Relaxed structures from a DFT study of Ru at the Σ7 (111) twist grain boundary in fcc Cu

They can include metastable forms and reference structures, such as a clean host or a free molecule. Learned potentials proposed many of the starting structures, and made any amorphous part.

A periodic cell (Cu272Ru), relaxed in r2SCAN with the first 42 atoms held:
273
Lattice="10.0342 5.7932 0 -10.0342 5.7932 0 0.9193 1.8469 27.0566" pbc="T T T"
Cu -2.649 2.04 0.041
Cu -4.966 2.892 0.038
Cu 1.723 2.892 0.038
Cu -0.711 3.716 0.015
Cu 5.978 3.716 0.015
Cu -7.898 6.226 0.034
Cu -1.209 6.226 0.034
Cu 5.481 6.226 0.034
Cu -5.994 7.833 0.041
Cu 0.696 7.833 0.041
Cu -1.621 8.685 0.038
Cu 2.634 9.509 0.015
Cu -0.296 1.278 0.087
Cu -3.052 4.601 0.088
Cu 3.637 4.601 0.088
Cu -5.489 5.315 0.107
Cu 1.201 5.315 0.107
Cu 7.89 5.315 0.107
Cu -3.64 7.071 0.087
Cu 3.049 7.071 0.087
Cu 0.293 10.394 0.088
Cu 1.228 2.668 24.914
Cu -2.705 5.989 24.91
Cu 3.984 5.988 24.91
Cu -4.551 7.746 24.891
Cu 2.138 7.746 24.891
Cu 8.828 7.746 24.891
Cu -2.117 8.461 24.914
Cu 4.572 8.461 24.914
Cu 0.64 11.782 24.91
Cu 3.565 3.552 24.982
Cu -0.69 4.374 24.962
Cu -5.063 5.232 24.956
Cu 1.626 5.232 24.956
Cu -6.964 6.836 24.963
Cu -0.274 6.836 24.963
Cu 6.415 6.836 24.963
Cu 0.22 9.345 24.982
Cu 6.91 9.345 24.982
Cu -4.034 10.167 24.962
Cu 2.655 10.167 24.962
Cu -1.718 11.024 24.956
Cu 2.634 1.794 2.119
Cu 0.252 2.639 2.11
Cu -2.138 3.442 2.108
Cu 4.553 3.442 2.108
Cu -4.52 4.272 2.135
Cu 2.169 4.272 2.134
Cu -6.938 5.103 2.114
Cu -0.249 5.104 2.114
Cu 6.441 5.105 2.115
Cu -9.314 5.948 2.128
Cu -2.625 5.95 2.128
Cu 4.066 5.949 2.131
Cu -5.019 6.756 2.132
Cu 1.669 6.757 2.133
Cu 8.358 6.757 2.133
Cu -0.71 7.587 2.119
Cu 5.978 7.586 2.121
Cu -3.092 8.432 2.111
Cu 3.597 8.431 2.111
Cu 1.208 9.234 2.108
Cu -1.174 10.065 2.134
Cu 1.201 1.528 4.179
Cu -1.187 2.352 4.179
Cu -3.573 3.176 4.185
Cu 3.117 3.176 4.184
Cu -5.966 4.008 4.182
Cu 0.722 4.01 4.181
Cu -1.671 4.835 4.177
Cu 5.022 4.833 4.181
Cu -4.053 5.663 4.19
Cu 2.635 5.661 4.189
Cu 9.325 5.661 4.188
Cu -6.446 6.486 4.18
Cu 0.242 6.486 4.186
Cu 6.932 6.487 4.186
Cu -2.142 7.322 4.181
Cu 4.547 7.321 4.186
Cu -4.528 8.145 4.179
Cu 2.159 8.143 4.18
Cu -0.227 8.967 4.184
Cu -2.62 9.803 4.182
Cu 1.676 10.624 4.177
Cu -0.234 1.253 6.24
Cu -2.622 2.079 6.248
Cu 1.677 2.908 6.239
Cu -0.717 3.74 6.239
Cu -3.101 4.562 6.248
Cu 3.59 4.561 6.248
Cu -5.487 5.389 6.244
Cu 1.201 5.389 6.249
Cu 7.891 5.39 6.249
Cu -7.878 6.216 6.235
Cu -1.19 6.217 6.246
Cu 5.501 6.217 6.248
Cu -3.573 7.049 6.244
Cu 3.112 7.044 6.247
Cu -5.963 7.872 6.241
Cu 0.724 7.87 6.249
Cu -1.666 8.7 6.247
Cu 5.024 8.7 6.249
Cu -4.054 9.529 6.245
Cu 2.633 9.526 6.243
Cu 0.245 10.351 6.243
Cu 0.23 2.647 8.289
Cu -2.152 3.464 8.315
Cu 4.544 3.462 8.312
Cu -4.536 4.285 8.312
Cu 2.154 4.282 8.308
Cu -6.919 5.116 8.297
Cu -0.233 5.123 8.309
Cu 6.462 5.119 8.311
Cu -2.624 5.945 8.306
Cu 4.067 5.944 8.307
Cu -5 6.776 8.299
Cu 1.681 6.772 8.315
Cu 8.369 6.774 8.312
Cu -7.399 7.6 8.29
Cu -0.712 7.598 8.313
Cu 5.978 7.597 8.316
Cu -3.102 8.432 8.313
Cu 3.585 8.428 8.31
Cu 1.196 9.25 8.311
Cu -1.188 10.077 8.31
Cu 0.719 11.736 8.288
Cu 1.175 1.561 10.305
Cu -6.412 6.506 10.336
Cu 1.687 10.64 10.341
Cu -1.199 2.374 10.384
Cu -3.587 3.175 10.386
Cu 3.107 3.17 10.382
Cu 0.717 4.023 10.37
Cu 5.035 4.849 10.364
Cu -1.659 4.853 10.365
Cu -4.057 5.655 10.368
Cu 2.637 5.652 10.362
Cu 0.261 6.504 10.384
Cu 6.953 6.5 10.385
Cu -2.154 7.333 10.364
Cu 4.534 7.332 10.365
Cu -4.537 8.164 10.387
Cu 2.151 8.165 10.389
Cu -0.237 8.973 10.392
Cu -2.618 9.811 10.377
Cu 4.064 9.809 10.377
Cu -0.706 11.45 10.361
Cu -7.879 6.334 12.262
Cu 1.633 2.928 12.445
Cu -3.046 4.538 12.408
Cu 3.657 4.534 12.409
Cu -1.188 6.291 12.401
Cu 5.505 6.29 12.4
Cu -3.626 7.003 12.404
Cu 3.063 7.006 12.398
Cu 9.762 7.013 12.395
Cu 0.332 10.346 12.423
Cu -0.696 3.774 12.458
Cu -5.491 5.376 12.471
Cu 1.222 5.366 12.46
Cu 7.916 5.366 12.462
Cu -5.965 7.877 12.484
Cu 0.722 7.878 12.484
Cu 7.416 7.882 12.483
Cu -1.702 8.715 12.461
Cu 4.981 8.71 12.456
Cu -4.033 9.557 12.455
Cu 2.649 9.574 12.473
Ru 2.124 11.416 14.55
Cu 2.622 2.386 14.589
Cu -1.739 3.227 14.594
Cu 0.689 4.047 14.57
Cu 3.027 4.927 14.644
Cu 1.176 6.541 14.599
Cu -5.474 6.573 14.608
Cu 7.873 6.556 14.595
Cu -0.721 8.143 14.601
Cu 5.981 8.147 14.597
Cu -5.087 9.022 14.589
Cu 1.608 8.967 14.603
Cu -2.665 9.841 14.574
Cu 4.076 9.815 14.584
Cu 0.243 1.613 14.657
Cu -3.652 4.925 14.652
Cu -1.232 5.64 14.66
Cu 5.458 5.642 14.658
Cu -3.069 7.402 14.655
Cu 3.62 7.388 14.653
Cu -0.345 10.688 14.658
Cu -0.27 2.971 16.678
Cu 2.118 3.774 16.67
Cu -2.184 4.601 16.701
Cu 4.501 4.603 16.694
Cu -6.455 5.433 16.673
Cu 0.227 5.432 16.679
Cu 6.918 5.435 16.673
Cu -4.076 6.277 16.701
Cu 2.605 6.279 16.691
Cu 9.293 6.274 16.693
Cu -8.374 7.081 16.68
Cu -1.689 7.082 16.7
Cu 5.003 7.087 16.695
Cu -5.998 7.92 16.677
Cu 0.689 7.912 16.688
Cu 7.388 7.917 16.682
Cu -3.621 8.76 16.673
Cu 3.076 8.76 16.675
Cu -1.237 9.556 16.68
Cu 5.472 9.56 16.678
Cu 1.151 10.388 16.695
Cu 1.171 2.684 18.739
Cu 3.555 3.511 18.746
Cu -5.036 5.171 18.748
Cu 1.654 5.169 18.744
Cu -6.949 6.823 18.746
Cu 6.431 6.823 18.748
Cu -4.565 7.658 18.745
Cu 2.129 7.657 18.747
Cu 8.818 7.655 18.745
Cu -2.178 8.479 18.747
Cu 4.514 8.482 18.744
Cu -4.083 10.139 18.746
Cu 2.606 10.137 18.745
Cu -1.691 10.961 18.745
Cu 0.695 11.788 18.75
Cu -3.132 3.51 18.753
Cu -0.737 4.343 18.751
Cu -2.649 5.995 18.759
Cu 4.04 5.997 18.752
Cu -0.259 6.821 18.753
Cu 0.211 9.302 18.755
Cu -1.696 3.244 20.813
Cu 0.7 4.078 20.81
Cu -3.604 4.901 20.821
Cu 3.086 4.901 20.813
Cu -1.217 5.725 20.817
Cu 5.472 5.727 20.813
Cu -5.521 6.561 20.81
Cu 1.17 6.561 20.809
Cu 7.858 6.56 20.81
Cu -3.132 7.385 20.806
Cu 3.561 7.385 20.807
Cu 10.25 7.385 20.805
Cu -7.433 8.214 20.813
Cu -0.746 8.212 20.819
Cu 5.945 8.213 20.814
Cu -5.041 9.04 20.812
Cu 1.649 9.039 20.814
Cu -2.646 9.872 20.809
Cu 4.042 9.872 20.81
Cu -0.26 10.695 20.817
Cu 2.127 11.519 20.812
Cu -0.246 2.989 22.862
Cu 2.136 3.82 22.888
Cu -2.164 4.622 22.888
Cu 4.526 4.623 22.886
Cu 0.217 5.468 22.878
Cu 6.906 5.468 22.877
Cu -4.093 6.298 22.865
Cu 2.598 6.296 22.863
Cu -8.386 7.107 22.868
Cu -1.699 7.105 22.87
Cu 4.993 7.106 22.869
Cu -6.01 7.951 22.882
Cu 0.681 7.95 22.883
Cu 7.369 7.95 22.882
Cu -3.591 8.783 22.862
Cu 3.099 8.783 22.863
Cu -1.209 9.613 22.889
Cu 5.479 9.612 22.889
Cu 1.181 10.416 22.886
Cu 3.561 11.262 22.877
Cu -0.747 12.091 22.864

A periodic cell (Cu272Ru), relaxed in r2SCAN with the first 42 atoms held:
273
Lattice="10.0342 5.7932 0 -10.0342 5.7932 0 0.9193 1.8469 27.0566" pbc="T T T"
Cu -2.649 2.04 0.041
Cu -4.966 2.892 0.038
Cu 1.723 2.892 0.038
Cu -0.711 3.716 0.015
Cu 5.978 3.716 0.015
Cu -7.898 6.226 0.034
Cu -1.209 6.226 0.034
Cu 5.481 6.226 0.034
Cu -5.994 7.833 0.041
Cu 0.696 7.833 0.041
Cu -1.621 8.685 0.038
Cu 2.634 9.509 0.015
Cu -0.296 1.278 0.087
Cu -3.052 4.601 0.088
Cu 3.637 4.601 0.088
Cu -5.489 5.315 0.107
Cu 1.201 5.315 0.107
Cu 7.89 5.315 0.107
Cu -3.64 7.071 0.087
Cu 3.049 7.071 0.087
Cu 0.293 10.394 0.088
Cu 1.228 2.668 24.914
Cu -2.705 5.989 24.91
Cu 3.984 5.988 24.91
Cu -4.551 7.746 24.891
Cu 2.138 7.746 24.891
Cu 8.828 7.746 24.891
Cu -2.117 8.461 24.914
Cu 4.572 8.461 24.914
Cu 0.64 11.782 24.91
Cu 3.565 3.552 24.982
Cu -0.69 4.374 24.962
Cu -5.063 5.232 24.956
Cu 1.626 5.232 24.956
Cu -6.964 6.836 24.963
Cu -0.274 6.836 24.963
Cu 6.415 6.836 24.963
Cu 0.22 9.345 24.982
Cu 6.91 9.345 24.982
Cu -4.034 10.167 24.962
Cu 2.655 10.167 24.962
Cu -1.718 11.024 24.956
Cu 2.633 1.784 2.119
Cu 0.249 2.631 2.109
Cu -2.138 3.434 2.107
Cu 4.552 3.434 2.109
Cu -4.52 4.264 2.133
Cu 2.169 4.261 2.132
Cu -6.939 5.096 2.113
Cu -0.248 5.097 2.113
Cu 6.441 5.095 2.116
Cu -9.316 5.94 2.129
Cu -2.625 5.942 2.13
Cu 4.065 5.94 2.129
Cu -5.021 6.749 2.131
Cu 1.669 6.749 2.132
Cu 8.358 6.749 2.134
Cu -0.712 7.578 2.12
Cu 5.978 7.578 2.118
Cu -3.093 8.424 2.111
Cu 3.596 8.423 2.11
Cu 1.207 9.227 2.106
Cu -1.177 10.057 2.135
Cu 1.197 1.514 4.177
Cu -1.188 2.337 4.182
Cu -3.573 3.159 4.181
Cu 3.116 3.157 4.184
Cu -5.967 3.993 4.178
Cu 0.722 3.993 4.181
Cu -1.668 4.818 4.175
Cu 5.02 4.816 4.182
Cu -4.055 5.646 4.187
Cu 2.634 5.642 4.184
Cu 9.323 5.645 4.191
Cu -6.448 6.47 4.181
Cu 0.243 6.472 4.185
Cu 6.93 6.47 4.185
Cu -2.144 7.306 4.185
Cu 4.545 7.305 4.181
Cu -4.53 8.128 4.18
Cu 2.158 8.129 4.178
Cu -0.228 8.953 4.184
Cu -2.622 9.786 4.185
Cu 1.674 10.61 4.176
Cu -0.238 1.23 6.245
Cu 1.675 2.883 6.244
Cu -0.713 3.713 6.242
Cu -3.096 4.537 6.238
Cu 3.587 4.533 6.246
Cu -5.489 5.367 6.24
Cu 1.2 5.364 6.246
Cu -7.885 6.198 6.234
Cu -1.188 6.195 6.243
Cu 5.497 6.193 6.247
Cu -3.578 7.021 6.248
Cu 3.108 7.016 6.237
Cu -5.967 7.845 6.248
Cu 0.724 7.848 6.249
Cu 7.409 7.848 6.249
Cu -1.667 8.677 6.248
Cu 5.022 8.675 6.239
Cu -4.058 9.504 6.247
Cu 2.629 9.505 6.238
Cu 0.244 10.331 6.248
Cu 7.888 5.365 6.25
Cu 0.236 2.608 8.307
Cu -2.143 3.433 8.309
Cu 4.539 3.425 8.314
Cu -4.519 4.26 8.289
Cu 2.152 4.252 8.309
Cu -6.936 5.1 8.286
Cu -0.23 5.089 8.306
Cu 6.458 5.089 8.311
Cu -2.617 5.92 8.301
Cu 4.066 5.904 8.302
Cu -5.012 6.741 8.313
Cu 1.679 6.737 8.31
Cu 8.364 6.745 8.314
Cu -7.407 7.571 8.306
Cu -0.708 7.568 8.311
Cu 5.977 7.568 8.312
Cu -3.107 8.4 8.311
Cu 3.579 8.383 8.287
Cu 1.196 9.223 8.313
Cu -1.191 10.046 8.314
Cu 0.712 11.71 8.302
Cu 1.186 1.509 10.361
Cu -1.19 2.331 10.388
Cu -3.562 3.131 10.389
Cu 3.102 3.145 10.386
Cu 0.721 3.983 10.376
Cu -1.654 4.811 10.363
Cu 5.032 4.805 10.364
Cu -4.032 5.638 10.369
Cu 2.631 5.616 10.367
Cu -6.434 6.492 10.381
Cu 0.254 6.459 10.381
Cu 6.949 6.462 10.383
Cu -2.152 7.304 10.362
Cu 4.535 7.271 10.365
Cu -4.539 8.13 10.39
Cu 2.129 8.109 10.39
Cu -0.244 8.932 10.388
Cu -2.624 9.777 10.38
Ru 4.066 9.777 10.379
Cu 1.66 10.615 10.366
Cu -0.717 11.415 10.368
Cu -3.035 4.495 12.419
Cu 3.653 4.495 12.414
Cu -7.88 6.246 12.392
Cu -1.191 6.246 12.391
Cu 5.509 6.242 12.395
Cu -3.624 6.966 12.414
Cu 3.067 6.956 12.415
Cu 9.758 6.958 12.409
Cu 0.301 10.281 12.421
Cu 1.629 2.877 12.46
Cu -0.687 3.729 12.458
Cu -5.468 5.348 12.492
Cu 1.221 5.336 12.466
Cu 7.912 5.336 12.47
Cu 0.716 7.842 12.49
Cu 7.416 7.847 12.489
Cu -5.972 7.852 12.49
Cu -1.717 8.671 12.464
Cu 4.984 8.663 12.488
Cu -4.031 9.521 12.461
Cu 2.646 9.512 12.485
Cu 0.27 1.639 14.648
Cu 2.632 2.39 14.602
Cu -1.744 3.25 14.593
Cu 0.691 4.073 14.573
Cu -3.66 4.955 14.647
Cu 3.027 4.959 14.637
Cu -5.5 6.587 14.609
Cu 1.184 6.581 14.595
Cu 7.875 6.579 14.596
Cu -0.717 8.184 14.605
Cu 5.98 8.178 14.621
Cu -5.088 9.049 14.595
Cu 1.593 9.045 14.61
Cu -2.654 9.868 14.579
Cu 4.036 9.866 14.584
Cu -0.314 10.75 14.643
Cu -1.233 5.671 14.665
Cu 5.456 5.678 14.67
Cu -3.078 7.431 14.651
Cu 3.61 7.433 14.657
Cu 2.114 11.468 14.671
Cu -0.27 2.995 16.67
Cu 2.12 3.798 16.665
Cu -2.187 4.627 16.698
Cu 4.5 4.629 16.695
Cu -6.46 5.46 16.68
Cu 0.229 5.46 16.673
Cu 6.918 5.462 16.678
Cu -4.081 6.304 16.696
Cu 2.605 6.302 16.692
Cu 9.297 6.304 16.688
Cu -8.377 7.115 16.697
Cu -1.688 7.112 16.694
Cu 5 7.113 16.703
Cu -5.996 7.945 16.687
Cu 0.691 7.94 16.689
Cu 7.387 7.941 16.689
Cu -3.616 8.787 16.673
Cu 3.074 8.789 16.678
Cu -1.223 9.591 16.67
Cu 5.465 9.591 16.674
Cu 1.156 10.422 16.702
Cu 1.17 2.71 18.741
Cu -0.737 4.364 18.745
Cu 5.951 4.364 18.746
Cu -5.035 5.191 18.747
Cu 1.653 5.189 18.743
Cu -4.562 7.678 18.748
Cu 2.128 7.677 18.747
Cu 8.82 7.677 18.748
Cu -2.174 8.503 18.742
Cu 4.515 8.503 18.747
Cu 2.606 10.158 18.75
Cu -1.691 10.984 18.744
Cu -3.132 3.532 18.752
Cu 3.557 3.534 18.751
Cu -2.649 6.017 18.754
Cu 4.039 6.017 18.755
Cu -6.948 6.843 18.751
Cu -0.261 6.841 18.751
Cu 6.431 6.844 18.753
Cu 0.213 9.324 18.753
Cu 0.694 11.812 18.754
Cu -1.696 3.26 20.812
Cu 0.697 4.093 20.81
Cu -3.604 4.916 20.818
Cu 3.084 4.917 20.818
Cu -1.218 5.739 20.816
Cu 5.472 5.74 20.813
Cu -5.521 6.574 20.812
Cu 1.169 6.574 20.809
Cu 7.859 6.575 20.811
Cu -3.129 7.4 20.805
Cu 3.56 7.4 20.808
Cu 10.251 7.401 20.808
Cu -7.434 8.228 20.813
Cu -0.745 8.227 20.815
Cu 5.945 8.229 20.817
Cu -5.041 9.053 20.813
Cu 1.649 9.052 20.815
Cu -2.647 9.886 20.81
Cu 4.043 9.887 20.811
Cu -0.26 10.709 20.816
Cu 2.126 11.533 20.815
Cu -0.247 2.997 22.863
Cu 2.135 3.826 22.889
Cu -2.165 4.629 22.887
Cu 4.525 4.63 22.886
Cu 0.217 5.475 22.878
Cu 6.906 5.476 22.878
Cu -4.092 6.306 22.865
Cu 2.597 6.305 22.865
Cu -8.386 7.114 22.869
Cu -1.697 7.114 22.868
Cu 4.993 7.113 22.869
Cu -6.01 7.958 22.882
Cu 0.679 7.957 22.882
Cu 7.37 7.958 22.882
Cu -3.592 8.79 22.862
Cu 3.099 8.79 22.863
Cu -1.209 9.62 22.89
Cu 5.479 9.621 22.89
Cu 1.18 10.423 22.887
Cu 3.56 11.269 22.878
Cu -0.747 12.098 22.864

A periodic cell (Cu272Ru), relaxed in r2SCAN with the first 42 atoms held:
273
Lattice="10.0342 5.7932 0 -10.0342 5.7932 0 0.9193 1.8469 27.0566" pbc="T T T"
Cu -2.649 2.04 0.041
Cu -4.966 2.892 0.038
Cu 1.723 2.892 0.038
Cu -0.711 3.716 0.015
Cu 5.978 3.716 0.015
Cu -7.898 6.226 0.034
Cu -1.209 6.226 0.034
Cu 5.481 6.226 0.034
Cu -5.994 7.833 0.041
Cu 0.696 7.833 0.041
Cu -1.621 8.685 0.038
Cu 2.634 9.509 0.015
Cu -0.296 1.278 0.087
Cu -3.052 4.601 0.088
Cu 3.637 4.601 0.088
Cu -5.489 5.315 0.107
Cu 1.201 5.315 0.107
Cu 7.89 5.315 0.107
Cu -3.64 7.071 0.087
Cu 3.049 7.071 0.087
Cu 0.293 10.394 0.088
Cu 1.228 2.668 24.914
Cu -2.705 5.989 24.91
Cu 3.984 5.988 24.91
Cu -4.551 7.746 24.891
Cu 2.138 7.746 24.891
Cu 8.828 7.746 24.891
Cu -2.117 8.461 24.914
Cu 4.572 8.461 24.914
Cu 0.64 11.782 24.91
Cu 3.565 3.552 24.982
Cu -0.69 4.374 24.962
Cu -5.063 5.232 24.956
Cu 1.626 5.232 24.956
Cu -6.964 6.836 24.963
Cu -0.274 6.836 24.963
Cu 6.415 6.836 24.963
Cu 0.22 9.345 24.982
Cu 6.91 9.345 24.982
Cu -4.034 10.167 24.962
Cu 2.655 10.167 24.962
Cu -1.718 11.024 24.956
Cu 2.633 1.785 2.121
Cu 0.251 2.627 2.11
Cu -2.137 3.434 2.107
Cu 4.552 3.432 2.109
Cu -4.521 4.264 2.134
Cu 2.169 4.263 2.134
Cu -6.939 5.095 2.114
Cu -0.249 5.095 2.114
Cu 6.44 5.095 2.116
Cu -9.315 5.939 2.13
Cu -2.626 5.94 2.131
Cu 4.064 5.94 2.129
Cu -5.021 6.748 2.133
Cu 1.668 6.747 2.132
Cu 8.355 6.749 2.131
Cu -0.712 7.577 2.118
Cu 5.977 7.577 2.119
Cu -3.094 8.422 2.111
Cu 3.596 8.423 2.11
Cu 1.207 9.226 2.107
Cu -1.177 10.056 2.133
Cu 1.2 1.508 4.183
Cu -1.187 2.334 4.179
Cu -3.573 3.159 4.18
Cu 3.116 3.158 4.187
Cu -5.967 3.992 4.18
Cu 0.722 3.988 4.177
Cu -1.669 4.816 4.179
Cu 5.018 4.814 4.18
Cu -4.056 5.645 4.192
Cu 2.634 5.643 4.189
Cu 9.319 5.646 4.184
Cu -6.448 6.469 4.185
Cu 0.241 6.469 4.182
Cu 6.928 6.47 4.186
Cu -2.145 7.304 4.182
Cu 4.544 7.304 4.181
Cu -4.531 8.127 4.182
Cu 2.158 8.127 4.178
Cu -0.23 8.951 4.18
Cu -2.624 9.784 4.183
Cu 1.674 10.608 4.177
Cu -0.237 1.227 6.243
Cu 1.676 2.878 6.246
Cu -0.715 3.708 6.242
Cu -3.101 4.536 6.245
Cu 3.585 4.534 6.25
Cu 1.196 5.359 6.242
Cu 7.884 5.364 6.247
Cu -7.881 6.188 6.244
Cu -1.191 6.192 6.244
Cu 5.494 6.191 6.245
Cu -3.579 7.021 6.247
Cu 3.109 7.019 6.242
Cu -5.968 7.844 6.249
Cu 0.719 7.846 6.242
Cu 7.41 7.845 6.244
Cu -1.668 8.676 6.247
Cu 5.024 8.675 6.24
Cu -4.061 9.502 6.245
Cu 2.632 9.503 6.239
Cu 0.238 10.332 6.238
Cu -5.49 5.362 6.251
Cu 0.235 2.603 8.306
Cu -2.149 3.427 8.309
Cu 4.539 3.427 8.314
Cu 2.153 4.243 8.31
Cu -4.53 4.256 8.309
Cu -6.923 5.084 8.309
Cu -0.236 5.08 8.304
Cu 6.451 5.087 8.309
Cu -2.622 5.912 8.304
Cu 4.062 5.911 8.307
Cu -5.012 6.739 8.315
Cu 1.673 6.726 8.298
Cu 8.365 6.741 8.309
Cu -7.404 7.559 8.312
Cu -0.715 7.563 8.308
Cu 5.98 7.565 8.306
Cu -3.109 8.396 8.311
Cu 3.596 8.401 8.295
Cu 1.183 9.231 8.295
Cu -1.201 10.047 8.308
Cu 0.714 11.708 8.299
Cu 1.183 1.508 10.36
Cu -1.199 2.328 10.385
Cu -3.584 3.132 10.384
Cu 3.103 3.128 10.387
Cu 0.714 3.977 10.375
Cu -1.669 4.8 10.362
Cu 5.027 4.802 10.366
Cu -4.05 5.623 10.368
Cu 2.634 5.594 10.374
Cu 0.232 6.444 10.379
Cu -6.427 6.465 10.383
Cu 6.954 6.458 10.378
Cu -2.165 7.295 10.362
Cu 4.555 7.281 10.365
Cu -4.543 8.124 10.389
Ru 2.149 8.124 10.403
Cu -0.27 8.937 10.385
Cu -2.633 9.775 10.378
Cu 4.086 9.79 10.382
Cu 1.682 10.632 10.363
Cu -0.712 11.414 10.363
Cu -3.049 4.481 12.414
Cu 3.654 4.475 12.422
Cu -1.202 6.234 12.391
Cu 5.514 6.234 12.391
Cu -7.883 6.254 12.395
Cu 3.078 6.927 12.45
Cu -3.629 6.955 12.414
Cu 9.752 6.956 12.408
Cu 0.305 10.278 12.41
Cu 1.628 2.88 12.46
Cu -0.691 3.722 12.455
Cu -5.469 5.335 12.474
Cu 1.212 5.333 12.469
Cu 7.916 5.329 12.466
Cu -5.968 7.841 12.486
Cu 0.705 7.836 12.509
Cu 7.408 7.843 12.482
Cu -1.721 8.661 12.469
Cu 4.97 8.661 12.465
Cu -4.029 9.513 12.46
Cu 2.661 9.536 12.489
Cu 0.275 1.636 14.645
Cu 2.635 2.395 14.601
Cu -1.738 3.249 14.592
Cu 0.695 4.072 14.572
Cu -3.654 4.957 14.641
Cu 3.033 4.965 14.641
Cu -5.501 6.581 14.596
Cu 1.185 6.576 14.608
Cu 7.876 6.579 14.593
Cu -3.073 7.433 14.649
Cu -0.714 8.184 14.612
Cu 5.98 8.188 14.604
Cu -5.085 9.047 14.595
Cu 1.602 9.04 14.607
Cu -2.652 9.869 14.577
Cu 4.045 9.872 14.588
Cu -0.312 10.749 14.637
Cu -1.222 5.673 14.667
Cu 5.457 5.68 14.667
Cu 3.617 7.44 14.672
Cu 2.121 11.461 14.666
Cu -0.265 2.994 16.669
Cu 2.125 3.8 16.669
Cu -2.183 4.627 16.693
Cu 4.506 4.627 16.699
Cu -6.457 5.464 16.683
Cu 0.231 5.457 16.682
Cu 6.921 5.462 16.673
Cu -4.08 6.302 16.688
Cu 2.61 6.304 16.696
Cu 9.3 6.303 16.687
Cu -8.373 7.113 16.692
Cu -1.688 7.112 16.7
Cu 5.009 7.115 16.703
Cu -5.994 7.944 16.679
Cu 0.697 7.941 16.688
Cu 7.388 7.942 16.681
Cu -3.61 8.789 16.671
Cu 3.077 8.792 16.683
Cu -1.222 9.592 16.671
Cu 5.47 9.592 16.674
Cu 1.158 10.422 16.697
Cu 1.173 2.709 18.742
Cu -3.128 3.532 18.75
Cu 3.56 3.531 18.75
Cu -0.737 4.363 18.747
Cu 5.956 4.365 18.748
Cu -5.033 5.19 18.746
Cu 1.656 5.19 18.746
Cu -4.559 7.679 18.742
Cu 8.821 7.678 18.743
Cu -2.172 8.503 18.744
Cu 4.517 8.503 18.747
Cu 2.608 10.16 18.749
Cu -1.689 10.984 18.742
Cu -2.65 6.015 18.754
Cu 4.042 6.018 18.755
Cu -6.946 6.846 18.751
Cu -0.257 6.842 18.751
Cu 6.435 6.843 18.751
Cu 2.13 7.678 18.751
Cu 0.215 9.325 18.751
Cu 0.697 11.812 18.752
Cu -1.695 3.259 20.814
Cu 0.699 4.093 20.808
Cu -3.604 4.915 20.818
Cu 3.087 4.916 20.816
Cu -1.217 5.74 20.813
Cu 5.474 5.74 20.814
Cu -5.519 6.576 20.808
Cu 1.17 6.575 20.812
Cu 7.861 6.575 20.81
Cu -3.128 7.4 20.805
Cu 3.562 7.4 20.808
Cu 10.251 7.4 20.806
Cu -7.432 8.229 20.816
Cu -0.743 8.227 20.815
Cu 5.948 8.228 20.814
Cu -5.039 9.053 20.813
Cu 1.65 9.054 20.815
Cu -2.644 9.886 20.811
Cu 4.044 9.887 20.812
Cu -0.259 10.71 20.814
Cu 2.129 11.534 20.814
Cu -0.246 2.997 22.863
Cu 2.136 3.828 22.889
Cu -2.164 4.63 22.886
Cu 4.526 4.63 22.887
Cu 0.217 5.474 22.877
Cu 6.907 5.476 22.877
Cu -4.091 6.305 22.864
Cu 2.598 6.305 22.864
Cu -8.386 7.114 22.868
Cu -1.696 7.114 22.868
Cu 4.994 7.114 22.868
Cu -6.009 7.958 22.882
Cu 0.68 7.958 22.882
Cu 7.37 7.957 22.883
Cu -3.591 8.79 22.863
Cu 3.099 8.79 22.864
Cu -1.208 9.62 22.889
Cu 5.48 9.62 22.889
Cu 1.18 10.424 22.886
Cu 3.562 11.269 22.877
Cu -0.746 12.098 22.864
